Calculated properties

amorphous In-Ga-Zn oxide (In:Ga:Zn = 3:2:1), In atom (bonded to 6 O; 3.85 Å from the defect) at an O vacancy holding two H (charge 0; as two H on metals; the missing O was bonded to 3 In and 1 Ga; nearest metals In at 2.1 Å, Ga at 2.2 Å, In at 2.4 Å, In at 2.4 Å and Ga at 3.7 Å); DFT-r2SCAN (remark: such values missed their lab check, which had only other elements; a learned potential made the glass); quadrupole coupling C_Q of ¹¹⁵In -296 MHz; field-gradient asymmetry η 0.67
GaN(10$\bar{1}$0) with all Ga on-top sites singly occupied by NH$_2$ and all N on-top sites by H, band of the scissor of NH2 bonded to Ga (2 modes per cell) at the reacting site after the step N-H* + HfCl4 → N-HfCl3* + HCl, 1.0 nm² surface cell; DFT-PBEsol (remark: not checked against measurements; the product may have lower forms; rough, from few k-points); infrared intensity (per cell, summed over both in-plane directions) 35 km/mol